First-principles data

## CsKAu2Cl8 (C2), +1.5% shear strain between [010] and [001]
DFT-PBEsol results
remark: doubtful
directionally averaged hole effective mass (harmonic mean): 3.718 m₀

## cadmium diarsenide (CdAs2) (I4122)
DFT-r2SCAN results
remark: doubtful
directionally averaged hole effective mass (harmonic mean): 0.209 m₀
measured: hole mass 0.346 m_e (tetragonal, single crystal, transverse, cyclotron resonance)

## CaRuO4 (I41/amd), -3% biaxial strain in the (001) plane
DFT-PBEsol results
directionally averaged hole effective mass (harmonic mean): 2.665 m₀
largest single-site spin moment (m_max): 0.972 μB
strain energy: 13.11 meV/atom
direction-averaged in-plane stress σip (positive for tension): -4.780 GPa

## In2Ga3P4As (Cm)
DFT-r2SCAN results
directionally averaged hole effective mass (harmonic mean): 0.200 m₀

## RuBi4Br2 (I4/m), +3% biaxial strain in the (110) plane
rev-vdW-DF2 results
remark: doubtful: the cells may differ in a second way, such as a distortion that only some of them made, so their differences needn't come from the stated change
directionally averaged hole effective mass (harmonic mean): 2.890 m₀
strain energy: 5.612 meV/atom
direction-averaged in-plane stress σip (positive for tension): 1.106 GPa

## C6H8O4 (P1), at 2 GPa
HSE06+D3 results
remark: doubtful
directionally averaged hole effective mass (harmonic mean): 4.036 m₀

## ordered SrTe0.25Se0.75 (Imma)
MS0 results
directionally averaged hole effective mass (harmonic mean): 0.474 m₀

## In4AlP3Sb2 (Imm2), on the lattice of Ga4AlP3Sb2
DFT-PBEsol results
directionally averaged hole effective mass (harmonic mean): 0.174 m₀

## chalcopyrite-type zinc silicon phosphide, -1.6% biaxial strain in the (110) plane
GLLB-SC results
directionally averaged hole effective mass (harmonic mean): 0.319 m₀
measured: unstrained ZnSiP2 (I-42d): hole mass 0.4 m_e (300 K, Hall effect)

## mercurous fluoride (HgF) (I4/mmm)
r2SCAN+rVV10 results
directionally averaged hole effective mass (harmonic mean): 3.338 m₀

## Si2H2Cl4 (P21/c), +1% uniaxial strain along [001]
LAK results
remark: doubtful
directionally averaged hole effective mass (harmonic mean): 6.666 m₀

## zinc-blende beryllium telluride, -0.8% biaxial strain in the (111) plane
HLE17 results
directionally averaged hole effective mass (harmonic mean): 0.347 m₀

## C3H9ClSi (P21/m), at 0.5 GPa
HSE06+D3 results
remark: doubtful
directionally averaged hole effective mass (harmonic mean): 1.920 m₀

## LiHg2GaTe4 (I-4)
TASK results
directionally averaged hole effective mass (harmonic mean): 0.292 m₀

## YRhZn4 (F-43m)
DFT (LDA) results
directionally averaged hole effective mass (harmonic mean): 0.147 m₀

## BaAl2Zr2O8 (P-3)
DFT-r2SCAN results
directionally averaged hole effective mass (harmonic mean): 4.469 m₀
isotropic shear modulus μ (Hill approximation): 23.61 GPa
E_VRH: 63.86 GPa
stiffness matrix element C11: 113.4 GPa
stiffness matrix element C12: 58.10 GPa